Calculated properties

| Compound | Case | Theory | Remark | Segregation energy, E(La at site) − E(La at slab centre) [eV per La] |
|---|---|---|---|---|
| freestanding HfO2 membrane with (001) faces and 6 cation layers, derived from the polar oIII polymorph (Pca2_1) | polar axis c, 1×2 cell, with 2 × (OH⁻ added on the positive face and H⁺ added on the negative face), doped with 1 La for Hf and 1 interstitial H per 52 Å² cell, dopants in the outermost cation layer at the polarization's positive face | r2SCAN+rVV10 | this method missed its lab check; includes a lasting rearrangement of the host | -1.968 |
| freestanding Hf0.5Zr0.5O2 membrane with (001) faces and 6 cation layers, derived from the polar oIII polymorph (Pca2_1) | polar axis c, Hf and Zr in alternate planes, 1×2 cell, with 2 × (OH⁻ added on the positive face and H⁺ added on the negative face), doped with 2 La for Hf and 1 O vacancy per 53 Å² cell, dopants in the outermost cation layer at the polarization's positive face | LDA on r2SCAN+rVV10 geometries | the same calculation in r2SCAN+rVV10 missed its lab check; includes a lasting rearrangement of the host; the doped film is only metastable with the dopants in the middle | -1.084 |
| a free-standing (101) film of 6 cation layers cut from tetragonal (P42/nmc) ZrO2 | indexed on a 3.6 × 3.6 × 5.2 Å cell, bare, doped with 1 La for Zr and 1 interstitial H per 45 Å² cell, dopants in the second cation layer | r2SCAN+rVV10 | this method missed its lab check | -0.338 |